| Crystal | Symmetry | Case | Method | Remark | κ_L (300 K, defect mass perturbation only) [W/(m K)] |
|---|---|---|---|---|---|
| 3C-SiC | F-43m | P on Si's site, charge +1, no free-carrier scattering, 1e20 defects/cm³ | r2SCAN + T-matrix and Boltzmann transport | this method missed its lab check on dopants that give free carriers | 499 |